DFT results

Task: estimate the r²SCAN+rVV10 result for sodium zirconium sulfide (Na4ZrS4) (No. 137).
Answer: E_f -1.48 eV atom⁻¹

Q: What does HSE06 with spin-orbit coupling give for lead zirconium oxide (PbZrO4) (No. 88)?
A: The calculated energy gap is 3.05 eV.

Q: What does r²SCAN give for the (110) face of Cr2GeO6 (No. 136)?
A: The γ_surf is 1.02 J/m2.

Task: estimate the the study of doping limits (r²SCAN, against HSE06's band edges) result for lithium praseodymium oxide (LiPrO2) (No. 14).
Answer: n-type doping limit below the CBM 0.23 eV

Task: estimate the HSE06+TS (on r²SCAN+rVV10's structures) result for bismuth tin telluride (Bi2Sn2Te5) (No. 164) (scheme: MBD-FI, parts: layers).
Answer: HSE06+TS exfoliation energy 15.7 meV/Å^2

Q: What does r²SCAN give for a neutral Ti monovacancy in samarium titanium germanide (SmTiGe) (No. 129) (Ti-rich limit)?
A: The defect formation energy is 1.93 eV.

Q: What does r²SCAN+rVV10 give for the (101) face of Sc3Se2S2 (No. 12)?
A: The electron work function is 3.75 eV.

Q: What does r²SCAN give for gallium germanide (Ga5Ge) (No. 65)?
A: The cell volume per atom is 18.1 Å3/atom.

Q: What does G0W0 from r²SCAN give for KAlF4 (P21/m) (atoms: as cut)?
A: The calculated G₀W₀ quasiparticle band gap is 12.42 eV.

Task: estimate the RPBE result for the (103) face of sodium lead selenide (NaPb2Se3) (No. 71) (remark: relaxed again to a volume 10% larger than its try's).
Answer: DFT-RPBE CO adsorption energy -0.09 eV

Task: estimate the r²SCAN+rVV10 result for the Sm-Ru-Ga compound Sm3RuGa3 (No. 12).
Answer: B_0 78 GPa

Q: What does r²SCAN give for the Mn-Pt compound Mn3Pt5 (No. 65)?
A: The shear elastic modulus is 90 GPa and the modulus of elasticity is 236 GPa.

Task: estimate the r²SCAN+rVV10 result for bismuth tin selenide (Bi2Sn2Se5) (No. 164).
Answer: shear elastic modulus 24 GPa and modulus of elasticity 59 GPa

Q: What does r²SCAN give for the (001) face of Ti-Ru compound Ti2Ru (No. 139)?
A: The r²SCAN ΔE_ads(F) is -2.617 eV.

Task: estimate the r²SCAN result for Y11Ni4In9 (Cmmm).
Answer: calculated energy gap 0.00 eV

Q: What does RPBE give for the (010) face of ordered Hf0.5Ti1.5N (No. 38) (remark: on (010), with the saddle 1.37 eV below the gas)?
A: The dissociative adsorption barrier of gas-phase CO (RPBE) is 0.00 eV.

Task: estimate the r²SCAN result for the Ti-Mo-Re compound TiMoRe2 (No. 225).
Answer: B_0 291 GPa

Task: estimate the HSE result for Sr5Cr5O14 (R-3m).
Answer: calculated energy gap 0.00 eV

Task: estimate the r²SCAN result for zeta′-GaAg2.
Answer: ρ_calc 9.42 g/cm^3, signed distance to the hull of all other phases (positive above) 0 meV atom⁻¹, cohesive energy 2.87 eV atom⁻¹ and Fermi-level density of states 0.31 per eV per atom

Q: What does r²SCAN give for radium niobium oxide (Ra3Nb4O13) (No. 15)?
A: The E_f is -2.97 eV atom⁻¹.

Task: estimate the r²SCAN+U+rVV10 result for the (100) face of manganese gallium oxide (Mn3Ga2O8) (No. 12).
Answer: ionization energy 5.99 eV

Task: estimate the RPA on RPBE's orbitals, for r²SCAN+rVV10's lowest face result for titanium carbide (Ti4C3) (No. 12).
Answer: E_surf (RPA) 2.15 J/m2

Task: estimate the linear response in LDA result for Zr8N7 (C2/m).
Answer: maximum Stoner product Iχ_0 0.32

Task: estimate the r²SCAN result for the Pt-In compound Pt3In2 (No. 194).
Answer: cell volume per atom 18.9 Å3/atom